According to transition-state theory on ωB97M-V//r2SCAN+rVV10, the reaction [CH3O3S]* + MoO2Cl2 → Cl* + [CH3O3S]MoO2Cl at a full inhibitor layer of methanesulfonic acid (bound by MeSO3H + OH* → CH3SO3* + H2O; 3.4 per nm²) on amorphous SiO2 with 4.1×10¹⁴ OH/cm² (1.45 nm² cell, gas at 10 Pa) (remark: not checked against measurements; an unconfirmed saddle; one patch of a glass that a learned potential made; the slab has a lower form; with estimated vibrations) has a log10 of the net rate per site in s⁻¹ at 250 °C, ignoring competing reactions of -9.6, a log10 of the net rate per site in s⁻¹ at 400 °C, ignoring competing reactions of -7.5 and a log10 of the net rate per site in s⁻¹ at 550 °C, ignoring competing reactions of -6.1.

According to LDA, a bilayer of MoSSe (Se-Mo-S from the bottom) on WSe2 sliding from AbA BaB to AbA CbC stacking (sites lettered from the bottom, anions in capitals, strained to a common lattice) (remark: not checked against measurements) has a maximum interlayer shear stress for sliding out of AbA BaB stacking of 877 MPa.

At the rev-vdW-DF2 level, an adlayer of NO on Si/Ti-terminated C54-TiSi2(131) (axes a < b < c) (1.11 nm² cell) (remark: the surface itself rearranges; at best metastable in rev-vdW-DF2) shows a Φ(θ = 7.2 nm⁻²) of 6.36 eV, an average Bader charge per adsorbate at a coverage of 7.2 nm⁻² of -1.78 e, a Φ(θ = 8.1 nm⁻²) of 6.43 eV and an average Bader charge per adsorbate at a coverage of 8.1 nm⁻² of -1.76 e.

According to GGA-PBEsol, the polar Pca2₁ phase of Hf0.75Zr0.25O2 with 3.12 cat.% Sr and compensating vacancies on 1.56% of O sites (stress-free, one quasi-random Hf23Zr8SrO63 cell) (remark: not checked against measurements) has an a-axis lattice constant of 5.247 Å, a b-axis lattice constant of 5.031 Å and a c-axis lattice constant of 5.073 Å.

At the r²SCAN level, a silicon substitutional on nitrogen (Si(N)) in wurtzite GaN in P6_3mc (net spin 1 μB at charge +2 and 2 μB at charge +1, in a metastable form at charge +1) (remark: it has rearranged away from the named sites; one charge is never the lowest (negative U); the same atoms are lower as another defect; a lower electronic state was found; such values missed their lab check) shows a FWHM at 0 K of the luminescence from hole capture by a centre of charge +1 of 0.35 eV.

At the RPBE level, a single Mo adatom on Cu(100) with Ga in a quarter of its top layer (remark: the same calculation in r2SCAN+rVV10 missed its lab check on metal adatoms; the adatom is metastable, as it's lower once it enters or rearranges the surface; the added element's arrangement is assumed) shows an adsorption energy referenced to the isolated gas-phase atom (negative if bound) of -2.222 eV.

At the r2SCAN on HSE06 geometries level, a magnesium–hydrogen defect pair (Mg(Hf)–H(i)) in monoclinic HfO2 in P2_1/c (charge 0, spin 1/2, about C1 symmetry, nucleus: Mg with 6 O at 2.04 to 2.31 Å and 1 H at 2.09 Å, part of the defect, 2.56 Å from the atom with the most spin) (remark: this charge is never the stable one) shows a magnesium-25 quadrupole coupling constant eQV_zz/h of -4.77 MHz and a ∫(ρ↑ − ρ↓) dV over the atom's Voronoi cell of 0.001 electrons.

At the r2SCAN-D4//ωB97X-D3(BJ) level, e + ZrF(OH)2 → F + Zr(OH)2+ + 2e (dissociative ionization, gas phase) (remark: not checked against measurements) shows a thermochemical reaction threshold ΔE(0 K) of 13.05 eV.

According to a mean-field microkinetic model on r2SCAN+rVV10//rev-vdW-DF2 (worse than guessing on published processes), thermal ALD of WSi2 on Si-terminated tetragonal WSi2(112) from WCl6, then SiH3CH3 (doses: 10 Pa for 2 s then 100 Pa for 10 s, with 5 s purges) (remark: this model missed its lab check; some by-products' volatility is assumed; saturation is unsure, as dense layers rebuild the surface; no growth of WSi2, with solid WCl2 favoured; that may be false, as this functional puts deposition too far uphill; not yet steady) has a net number of Si atoms deposited per unit area per cycle at 100 °C of -0.12 atoms/nm² and a net number of W atoms deposited per unit area per cycle at 100 °C of 0.00 atoms/nm².

At the HSE06 (relaxed in HSE06) level, a peroxo species hosting self-trapped holes (charge state +2) in amorphous In-Ga-Zn-O (cation composition 4:2:3) (remark: a learned potential made the glass; not checked against measurements, and a related check on crystals missed) shows a standard deviation over sites at the top of the valence band of the effective correlation energy U of 0.27 eV.

At the PBEsol (partly with r2SCAN force constants) + T-matrix and Boltzmann transport level, a boron substitutional on silicon (B(Si)) in beta-N4Si3 (charge -1, no free-carrier scattering, 1e20 defects/cm³) (remark: the same calculation in r2SCAN missed its lab check on dopants that give free carriers; the defect's scattering is probably a little low; this method makes the pure crystal's conductivity far too high) shows a mean defect scattering rate of 2 THz phonons of 0.12 ns⁻¹, a mean defect scattering rate of 3 THz phonons of 0.87 ns⁻¹, a mean defect scattering rate of 4 THz phonons of 1.7 ns⁻¹, a mean defect scattering rate of 6 THz phonons of 8.6 ns⁻¹, a mean defect scattering rate of 8 THz phonons of 34 ns⁻¹ and a mean defect scattering rate of 12 THz phonons of 60 ns⁻¹.

According to RPBE on rescaled r2SCAN geometries, a free-standing 2.35 nm thick (10-10) film of Ru in P63/mmc (20 atomic layers, both faces Ru-terminated and cut 0.78 Å above the next layer, 300 K, current along [0001]) (remark: not checked against measurements; functionals differ widely on its moments) has a width-normalized ballistic conductance of 33.1 G₀/nm, an area-normalized ballistic conductance of 1.08 ×10¹⁵ S/m², a (G_bal/A)/(G_bal/A)_bulk of 0.657, a σ/σ_bulk (same constant τ) of 0.434 and a relative contribution of the higher-conductance spin channel to the ballistic conductance of 50 %.

At the ωB97M-V//ωB97X-D3(BJ) level, gaseous GeBrI (name: bromoiodogermylene) (remark: not checked against measurements; probably a little low, as the bonds to iodine come out too short) shows an EA_v of 1.50 eV and a negative-ion vertical detachment energy of 1.90 eV.

According to HSE06 on r2SCAN+rVV10 geometries, a 4-layer stack of BN in Ab Ca Ac Cb stacking (sites lettered from the bottom, anions in capitals) (remark: not checked against measurements) has an E_VBM relative to the top-surface vacuum level, at k = Γ + 0.93(K − Γ) of -6.529 eV, a share of the VBM partial charge density in layer 1 from the bottom of 6 %, a share of the VBM partial charge density in layer 2 from the bottom of 44 %, a share of the VBM partial charge density in layer 3 from the bottom of 44 %, a share of the VBM partial charge density in layer 4 from the bottom of 6 % and a vacuum-aligned CBM at M (top-side vacuum reference) of -0.861 eV.

At the HSE06 on r2SCAN geometries level, a Zn atom (bonded to 4 O; 2.82 Å from the defect) at interstitial H (charge +1; as a hydroxyl; nearest metals Zn at 2.5 Å, In at 2.7 Å, Zn at 2.7 Å, In at 2.8 Å and Zn at 2.8 Å) in amorphous In-Ga-Zn oxide (In:Ga:Zn = 3:1:1) (remark: such values missed their lab check; a learned potential made the glass; the sign means little, as η is near 1) shows a ⁶⁷Zn quadrupolar coupling constant C_Q of -28.1 MHz.

According to ωB97M-V//ωB97X-D3(BJ), the gas-phase ion-pair formation e⁻ + n-C3F7OCF=CF2 → CF3CFCF2OCFCF2⁺ (rearranged) + F⁻ + e⁻ (parent molecule: perfluoro(propyl vinyl ether)) (remark: not checked against measurements; a ground state's spin is unsure) has a thermochemical reaction threshold ΔE(0 K) of 10.66 eV.

According to r2SCAN+rVV10, wurtzite Al0.67Sc0.33N with Zn on 8.33% of the cation sites and Hf on 8.33% of the cation sites (stress-free, one quasi-random Al24Sc16Hf4Zn4N48 cell) (remark: this method missed its lab check; functionals disagree widely) has a kt2 (electromechanical coupling) of 30.5 %.

According to r2SCAN+rVV10, bilayer MoSe2 capped with a single layer of WSe2 in an AbA CaC AbA arrangement (sites lettered from the bottom, anions in capitals, strained to a common lattice) (remark: not checked against measurements) has an interlayer charge transfer (electrons moving from layer 1 up to layer 2) of -1.59 ×10¹² cm⁻² and an interlayer charge transfer (electrons moving from layer 2 up to layer 3) of 0.47 ×10¹² cm⁻².

According to rev-vdW-DF2 on r2SCAN+rVV10 geometries, one Cr atom on a free-standing 1H-MoS2 sheet missing one complete MoS_6 trigonal prism (remark: the same calculation in r2SCAN+rVV10 missed its lab check; the empty opening is metastable) has a binding energy at the most stable site, relative to the free atom (positive = bound) of 5.21 eV and a lowest-energy-site energy with respect to an adatom on the pristine monolayer of -3.83 eV.

According to GGA-PBEsol, Ti-site-substituted CaTiO3 in the perovskite structure (5 Hf per 8 f.u.) (one quasi-random cell, stress-free, space group P1, pseudocubic axes a ≤ b ≤ c, single domain at 0 K and fixed strain) (remark: the same calculation in r2SCAN+rVV10 missed its lab check; the cell is polar, so this may be a frozen ferroelectric's response; r2SCAN+rVV10 overestimates undoped CaTiO3's permittivity) has a ⟨ε_s⟩ of 39.7, an ε_a(0) of 40.7, a total (electronic + ionic) dielectric constant along b of 45.4 and a c-axis static κ of 33.0.

According to rev-vdW-DF2, CH3C(CH2)CH3 on a tetragonal MoSi2(110) surface terminated by both Mo and Si atoms (remark: this method missed its lab check) has a ΔE_ads (negative for stable adsorption) of -1.16 eV and an energy of formation from CH4(g) and H2(g) of 2.13 eV.

According to rev-vdW-DF2 on r2SCAN+rVV10 geometries, one HF molecule in a-Si4O5N2 (remark: not checked against measurements; a learned potential made the glass; for the intact gas, which may also react with the glass; in some cells the gas reacts beyond the saddle, or one of the path's saddles is unconfirmed, so the barrier may be too low, or the top is approximate, as no saddle converged) has a median permeation barrier over 5 cells (highest point on the lowest-barrier path through the glass, relative to the free gas) of 0.58 eV and a median percolation barrier for diffusion through 5 glass cells, each measured from its deepest site of 1.09 eV.

According to GGA-PBEsol, Pca2₁ ZrO2 with 6.25% Sn on the cation sites (stress-free, one quasi-random Zr30Sn2O64 cell) has an ε_r^S (static, mean) of 26.2, a clamped static relative permittivity along a (long axis) of 22.1, a low-frequency dielectric constant along [010], clamped cell of 28.4 and an ε_33^S (static, polar axis c) of 28.3.

At the GGA-PBEsol level, Pca2₁ HfO2 with 6.25% Ce on the cation sites ((001) film at -3% biaxial strain, one quasi-random Hf30Ce2O64 cell) (remark: not checked against measurements) shows a calculated E_gap (counting any defect levels) of 2.20 eV.

According to transition-state theory on optB88-vdW//r2SCAN+rVV10, methoxo(methyl)bis(methylcyclopentadienyl)hafnium adsorbed on a full inhibitor layer of acetic acid (bound by AcOH → C2H3O2* + ½ H2; 7.4 per nm²), less one molecule per cell, on clean W(110) (1.48 nm² cell, gas at 10 Pa) (remark: not checked against measurements; with estimated vibrations) has a base-10 logarithm of the equilibrium fractional coverage of the intact adsorbate at 250 °C, without reactions of -8.7.

According to r²SCAN, the 6 Zn atoms in amorphous InGaZnO_x (In/Ga/Zn molar ratio 10/1/1) (defect-free, quenched sample 4) (remark: not checked against measurements; a learned potential made the glass) has an initial-state Zn 1s XPS shift (std. dev. over atoms) of 0.19 eV, a minimum initial-state ΔBE(Zn 1s) referenced to the average BE of -0.27 eV and a highest initial-state Zn 1s binding energy minus the mean for the same atoms of 0.28 eV.

At the r2SCAN-D4//ωB97X-D3(BJ) level, the gas-phase dissociation Mo(NtBu)Cl → Mo(NtBu) + Cl (remark: not checked against measurements; a ground state's spin is unsure) shows a bond dissociation energy at 0 K of 5.46 eV.

According to RPBE, Ru_4 on TiN(111):NH, with NH in all sites of the next N layer (unreacted with the surface) (remark: the same calculation in r2SCAN+rVV10 missed its lab check; rests on an intact structure that is metastable against reacting with the surface; an idealized termination; the flat form isn't level) has an energy of the heaped or upright form less the flat-lying form of -2.57 eV.

At the PBE0-D3(BJ) on r2SCAN+rVV10 geometries level, the reaction Si-O + NH3 → Si-NH2 + H-O of one molecule with one Si-O bond in fluorosilicate glass (SiOF) with 7 atomic percent fluorine (model composition Si36F8O68) (at the bond with the lowest transition state found) (remark: barely checked against measurements; the glass is a bond-switching model; probably about 0.2 eV too low, to judge by coupled cluster on molecules; includes the molecule's move from another atom, where it may react more easily) shows an energy barrier relative to the most stable pre-reaction complex at the bond of 0.81 eV.

At the r²SCAN level, InGaZnO4 (R3m) with W on 25% of the In sites (3.1×10²¹ cm⁻³) (crystal with Ga and Zn in separate layers, periodic array of neutral dopants, at the undoped r2SCAN lattice, no spin-orbit coupling) (remark: not checked against measurements; dopant states pin the Fermi level, so the carrier count is an estimate) shows a band velocity relative to the undoped band's (corrected for the array's band folding, conduction band, at the level that 0.5 electrons per dopant would reach) of 0.95, a spectral weight kept by the unfolded band (conduction band, at the level that 0.5 electrons per dopant would reach) of 92 %, a share of the band on W (conduction band, at the level that 0.5 electrons per dopant would reach) of 4.3 % and a share of the band on the replaced atom before doping (conduction band, at the level that 0.5 electrons per dopant would reach) of 6.2 %.

According to LC-ωPBE-D3(BJ)/SMD//B3LYP-D4, the aqueous cleavage of the Si-B bond of Si(OH)3-BH3⁻ (a cluster model of boron-doped silicon) by HF (3 further explicit waters, etchant at 1 mol/L, direct path with no adduct) (remark: this method missed its lab check) has a ΔG(separated reactants → reactant complex) at 25 °C of 15.1 kJ mol⁻¹, a Gibbs free energy of the first transition state (H transfer) relative to the separated reactants at 25 °C of 75.2 kJ mol⁻¹, a Gibbs energy of the uncleaved intermediate referenced to infinitely separated reactants at 25 °C of 12.9 kJ mol⁻¹, a Gibbs energy of the second transition state relative to the separated reactants (Si-F forms and Si-B breaks, 25 °C) of 47.9 kJ/mol and a Gibbs free energy of the product complex relative to the separated reactants at 25 °C of -95.9 kJ mol⁻¹.

According to harmonic transition-state theory on RPBE//rev-vdW-DF2, the dissociation of Al(acac)Cl2* into Al(acac)Cl* and Cl* on Al/Ni-terminated NiAl(110) (acac: acetylacetonate) has a log10(k_rev/s⁻¹) at 300 °C, per site at unit coverages of 11.6 and a log10 of the reaction probability per gas-surface collision at 300 °C of -9.0.